[PET-OMAD-S (machine-learned potential)] ordered MgS0.5Se0.25Te0.25 (P-4m2): formation enthalpy = -1.2 eV/atom
[PET-OMAD-S (machine-learned potential)] Cs2H2SSe (P-1), P-1 chemical order, 100% hetero-pairs: formation enthalpy = -0.8 eV/atom
[r2SCAN meta-GGA] As2LiPdSr2 (Pmmn) (remark: doubtful: it includes the strain energy of another functional's geometry): formation enthalpy = -1.1 eV/atom
[r2SCAN meta-GGA] Mg2AgAlTe4 (I-42m): formation enthalpy = -0.7 eV/atom
[mBEEF] Hf2InP (P6_3/mmc): formation enthalpy = -0.8 eV/atom
[PET-OMat-S (machine-learned potential)] Au3Cu (Pmmn): formation enthalpy = 0.0 eV/atom [observed: Au3Cu (phase not stated): formation enthalpy = -16.1 kJ/mol (298 K)]
[DFT (PBEsol)] BaPtSe6Te (P312): formation enthalpy = -0.4 eV/atom
[r2SCAN meta-GGA] Ni5AgCu4Sb2 (Cm): formation enthalpy = 0.0 eV/atom
[HSE06 hybrid DFT] BaGa2IrPt (I-4m2) (remark: doubtful: it includes the strain energy of another functional's geometry): formation enthalpy = -0.7 eV/atom
[r2SCAN+rVV10] HfInS2 (R-3m): formation enthalpy = -1.4 eV/atom
[MACE-MPA-0 (machine-learned potential)] Sn2Ge2SSe3 (I4/mmm): formation enthalpy = -0.3 eV/atom
[MACE-MPA-0 (machine-learned potential)] Ir5V4W (P4/mmm): formation enthalpy = -0.4 eV/atom
[DFT (PBEsol)] LiMgSc8Cd2Zn4 (P2/m): formation enthalpy = -0.2 eV/atom
[HSE06 hybrid DFT] Hf3Mn2Pd (P4/mmm) (remark: doubtful: it includes the strain energy of another functional's geometry): formation enthalpy = 0.0 eV/atom
[MACE-MPA-0 (machine-learned potential)] Rb4ZnCdGeSn (Cm): formation enthalpy = -0.1 eV/atom
[DFT (PBEsol)] BaNi3 (R-3m): formation enthalpy = 0.0 eV/atom